{"formula": "zinc-blende GaAs", "sg": "F-43m", "case": "Os on Ga's site, charge 0, spin 1/2, about C3v symmetry, nucleus: As with 1 Os at 2.40 Å and 3 Ga at 2.46 Å, 2.4 Å from the atom with the most spin", "xc": "PBEsol on HSE06 geometries", "remark": "sensitive to the k-mesh", "quadrupole coupling eQVzz/h of ⁷⁵As [MHz]": -48.2, "net spin on the atom (in its Voronoi cell) [electrons]": 0.081}
{"formula": "atomically adsorbed chlorine on CH3-covered TaSi2(10-12) (Si-terminated, initial CH3 coverage 7.9/nm²)", "case": "A = 1.53 nm²", "xc": "rev-vdW-DF2", "remark": "this method missed its lab check on clean surfaces; the surface itself rearranges; the layer has a lower arrangement that the search missed", "adsorption energy (negative if bound) [eV]": -3.64, "change in adsorption energy from the clean surface (positive if weaker) [eV]": -0.01}
{"formula": "the transition state of the gas-phase oxidative addition Mo(CO)5 + H2S → MoH(SH)(CO)5", "case": "singlet path", "xc": "ωB97X-D3(BJ)", "S-H distance (breaking bond) [Å]": 1.99, "S-H Mayer bond order (breaking bond)": 0.21, "Mo-S distance (forming bond) [Å]": 2.54, "Mo-S Mayer bond order (forming bond)": 0.83, "Mo-H distance (forming bond) [Å]": 1.71, "Mo-H Mayer bond order (forming bond)": 0.58}
{"formula": "amorphous SiO2 on amorphous InGaZnO4", "case": "Zn atom (bonded to 4 O at 1.94 to 2.22 Å and 1 Cl at 2.43 Å; bonded to the added Cl; 0.2 Å into the amorphous InGaZnO4 from the interface) at an O vacancy with added Cl (charge +1; 2.5 Å into the amorphous InGaZnO4 from the interface) in a stack", "xc": "r2SCAN ΔSCF on HSE06 geometries", "remark": "atoms' shifts narrowly missed their lab check; one small model of the interface; includes a wider rearrangement of the stack", "core-level Zn 2p binding-energy shift (relative to the mean line inside the amorphous InGaZnO4 without the defect) [eV]": 0.68}